scalar-relativistic LDA run on two-atom system of uncharged Xe and Bi in free space, lowest electronic state found, relative to the separate atoms (remark: not checked against measurements) finished: potential energy of interaction with the atoms 0.4 Å apart = 9410.3 eV, potential energy of interaction with the atoms 0.45 Å apart = 6632.8 eV, potential energy of interaction with the atoms 0.5 Å apart = 4835.7 eV, potential energy of interaction with the atoms 0.6 Å apart = 2708.4 eV, potential energy of interaction with the atoms 0.7 Å apart = 1585.4 eV, potential energy of interaction with the atoms 0.8 Å apart = 978.7 eV
scalar-relativistic Hartree-Fock run on two-atom system of uncharged Co and Br in free space, lowest electronic state found, relative to the separate atoms (remark: not checked against measurements) finished: potential energy of interaction with the atoms 0.6 Å apart = 851.4 eV, potential energy of interaction with the atoms 0.7 Å apart = 496.4 eV, potential energy of interaction with the atoms 0.8 Å apart = 295.4 eV, potential energy of interaction with the atoms 0.9 Å apart = 176.4 eV, potential energy of interaction with the atoms 1 Å apart = 109.0 eV, potential energy of interaction with the atoms 1.1 Å apart = 69.40 eV
scalar-relativistic r2SCAN run on two-atom system of uncharged S and Cl in free space, lowest electronic state found, relative to the separate atoms (remark: not checked against measurements) finished: potential energy of interaction with the atoms 1.6 Å apart = -0.233 eV, potential energy of interaction with the atoms 1.8 Å apart = -2.679 eV
scalar-relativistic r2SCAN run on an isolated pair of neutral Mg and K atoms, lowest electronic state found, relative to the separate atoms (remark: not checked against measurements) finished: potential energy of interaction with the atoms 0.4 Å apart = 1094.6 eV, potential energy of interaction with the atoms 0.45 Å apart = 801.2 eV, potential energy of interaction with the atoms 0.5 Å apart = 590.4 eV, potential energy of interaction with the atoms 0.6 Å apart = 340.7 eV, potential energy of interaction with the atoms 0.7 Å apart = 213.0 eV, potential energy of interaction with the atoms 0.8 Å apart = 143.0 eV
scalar-relativistic CCSD(T) run on two-atom system of uncharged Ne and Ti in free space, lowest electronic state found, relative to the separate atoms (remark: not checked against measurements) finished: potential energy of interaction with the atoms 0.4 Å apart = 985.0 eV, potential energy of interaction with the atoms 0.45 Å apart = 714.4 eV, potential energy of interaction with the atoms 0.5 Å apart = 516.5 eV, potential energy of interaction with the atoms 0.6 Å apart = 282.1 eV, potential energy of interaction with the atoms 0.7 Å apart = 165.7 eV, potential energy of interaction with the atoms 0.8 Å apart = 104.5 eV
scalar-relativistic r2SCAN run on an isolated pair of neutral C and Ni atoms, lowest electronic state found, relative to the separate atoms (remark: not checked against measurements) finished: potential energy of interaction with the atoms 0.8 Å apart = 50.40 eV, potential energy of interaction with the atoms 0.9 Å apart = 27.26 eV, potential energy of interaction with the atoms 1 Å apart = 14.08 eV, potential energy of interaction with the atoms 1.1 Å apart = 6.182 eV, potential energy of interaction with the atoms 1.2 Å apart = 1.370 eV, potential energy of interaction with the atoms 1.3 Å apart = -1.528 eV
scalar-relativistic LDA run on two-atom system of uncharged Rh and Hf in free space, lowest electronic state found, relative to the separate atoms (remark: not checked against measurements) finished: potential energy of interaction with the atoms 0.35 Å apart = 10726.8 eV, potential energy of interaction with the atoms 0.4 Å apart = 7324.0 eV, potential energy of interaction with the atoms 0.45 Å apart = 5093.0 eV, potential energy of interaction with the atoms 0.5 Å apart = 3569.9 eV, potential energy of interaction with the atoms 0.6 Å apart = 1885.2 eV, potential energy of interaction with the atoms 0.7 Å apart = 1065.6 eV
scalar-relativistic Hartree-Fock run on two-atom system of uncharged He and Cd in free space, lowest electronic state found, relative to the separate atoms (remark: not checked against measurements) finished: potential energy of interaction with the atoms 0.07 Å apart = 11192.4 eV, potential energy of interaction with the atoms 0.1 Å apart = 6494.4 eV, potential energy of interaction with the atoms 0.125 Å apart = 4480.0 eV, potential energy of interaction with the atoms 0.15 Å apart = 3254.6 eV, potential energy of interaction with the atoms 0.2 Å apart = 1927.5 eV, potential energy of interaction with the atoms 0.25 Å apart = 1254.3 eV
scalar-relativistic r2SCAN run on an isolated pair of neutral As and Hf atoms, lowest electronic state found, relative to the separate atoms (remark: not checked against measurements) finished: potential energy of interaction with the atoms 0.35 Å apart = 8230.1 eV, potential energy of interaction with the atoms 0.4 Å apart = 5566.8 eV, potential energy of interaction with the atoms 0.45 Å apart = 3904.3 eV, potential energy of interaction with the atoms 0.5 Å apart = 2808.4 eV, potential energy of interaction with the atoms 0.6 Å apart = 1492.5 eV, potential energy of interaction with the atoms 0.7 Å apart = 818.6 eV
scalar-relativistic LDA run on two-atom system of uncharged Ne and Si in free space, lowest electronic state found, relative to the separate atoms (remark: not checked against measurements) finished: potential energy of interaction with the atoms 0.35 Å apart = 936.3 eV, potential energy of interaction with the atoms 0.4 Å apart = 668.7 eV, potential energy of interaction with the atoms 0.45 Å apart = 495.8 eV, potential energy of interaction with the atoms 0.5 Å apart = 381.2 eV, potential energy of interaction with the atoms 0.6 Å apart = 245.6 eV, potential energy of interaction with the atoms 0.7 Å apart = 146.6 eV
scalar-relativistic PBE0 run on two-atom system of uncharged F and S in free space, lowest electronic state found, relative to the separate atoms (remark: not checked against measurements) finished: potential energy of interaction with the atoms 1.4 Å apart = -2.802 eV
scalar-relativistic CCSD(T) run on two-atom system of uncharged Mn and Re in free space, lowest electronic state found, relative to the separate atoms (remark: not checked against measurements) finished: potential energy of interaction with the atoms 0.3 Å apart = 10311.2 eV, potential energy of interaction with the atoms 0.35 Å apart = 6849.7 eV